Simulation summary

pyroxene-type GaBiO3 was studied in hybrid DFT (HSE06), where its magnetization M equals 0.00 Bohr magnetons per atom.

Within DFT (r2SCAN), the (0001) surface of PtAgBi2 (P-3m1) is found to have an E_surf of 0.67 J/m².

The (10-1) surface of Sn2Te5 (C2/m) was studied in DFT (r2SCAN), where its E_surf equals 0.19 J/m².

Within DFT (r2SCAN), YCu9Sn2 (P4/mbm) is found to have a modulus of rigidity (G) of 57 GPa and a modulus of elasticity in tension of 149 GPa.

Within r2SCAN+rVV10, V_S^{0} in ordered Ag2Te0.5S2.5 (I4/m, #87) (at the S-rich extreme) is found to have a formation energy of 0.49 eV.

Within hybrid DFT (HSE06), MoCdTeO6 (P-421m, #113) is found to have a calculated energy band gap of 4.32 eV. Measurements on it find a band gap of 3.59 eV (tetragonal).

Within DFT (r2SCAN), TmScB2O6 (R-3, #148) is found to have a modulus of rigidity (G) of 76 GPa and a modulus of elasticity in tension of 199 GPa.

Within DFT (PBEsol), Ta16AlBa7O48 (P1, #1) is found to have a bulk modulus B of 85 GPa.